ordered AlAs0.2Sb0.8 (100) surface (#44), 6.4 Å film | DFT-HSE06 | E_vac − E_CBM 4.80 eV